We ran r2SCAN meta-GGA on O-deficient site (V_O) with 2 F added, close to the a-SiO2/a-InGaZnO4 interface (a-InGaZnO4 side of interface 2, d = 1.2 Å) (remark: one site in one model; includes a wider rearrangement of the stack; a lower structure may be missing; not checked against measurements) and found that its energy change on passivation, atoms exchanged with F2 molecules, Fermi level at midgap of amorphous InGaZnO4 (negative if exothermic) is -6.67 eV and its ΔE for passivation by 2 HF with H2 released, negative if exothermic, EF at mid-gap of a-InGaZnO4 is -1.03 eV.
We ran r2SCAN meta-GGA on O-deficient site (V_O) with 2 F added, close to the a-HfO2/a-InGaZnO4 interface (a-InGaZnO4 side of interface 1, d = 2.4 Å) (remark: one site in one model; includes a wider rearrangement of the stack; a lower structure may be missing; not checked against measurements) and found that its energy change on passivation, atoms exchanged with F2 molecules, Fermi level at midgap of amorphous InGaZnO4 (negative if exothermic) is -5.33 eV and its ΔE for passivation by 2 HF with H2 released, negative if exothermic, EF at mid-gap of a-InGaZnO4 is 0.30 eV.
When O-deficient site (V_O) with 2 F added, close to the a-Al2O3/a-InGaZnO4 interface (a-InGaZnO4 side of interface 1, d = 1.5 Å) is calculated with HSE06 hybrid DFT (remark: one site in one model; a nearby site is lower; a lower state of another sort isn't counted; a lower structure may be missing; not checked against measurements), the energy change on passivation, atoms exchanged with F2 molecules, Fermi level at midgap of amorphous InGaZnO4 (negative if exothermic) is -5.21 eV and the ΔE for passivation by 2 HF with H2 released, negative if exothermic, EF at mid-gap of a-InGaZnO4 is 0.60 eV.
When an O vacancy plus 2 extra F atoms near the interface between (001)-oriented bixbyite In2O3 and an amorphous Al2O3 overlayer (a-Al2O3 side of interface 1, d = 1.9 Å) is calculated with HSE06 hybrid DFT (remark: one site in one model; includes a wider rearrangement of the stack; a lower structure may be missing; not checked against measurements), the defect passivation energy for atom exchange with F2 molecules at a mid-gap Fermi level in bixbyite-type In2O3 (negative when exothermic) is -4.07 eV and the passivation reaction energy (negative if exothermic) from 2 HF, releasing H2 (Fermi level at mid-gap of bixbyite In2O3) is 1.74 eV.